First-principles data

According to LC-ωPBE-D3(BJ)/SMD//B3LYP-D4, aqueous Si-N bond scission in Si(NH₂)F₂-NH₂ (a cluster representing silicon nitride) by HF in the presence of H₃O⁺ (1 M pre-complexed etchant, +3 explicit H2O, associative route) (remark: this method missed its lab check) has a Gibbs energy of activation for TS1 measured from the separated reactants (Si-F formation and H transfer, 25 °C) of 14.8 kJ mol⁻¹.